Simulation summary

Within HSE06, Fe6PdNi5(010) (#65) (10.6 Å slab) (remark: doubtful: the run may have ended in a false, metastable or unconverged electronic or spin state) is found to have a spin polarisation in the vicinity of the Fermi level of -47.65 % and a maximum spin magnetic moment on a single atom of 3.367 μB.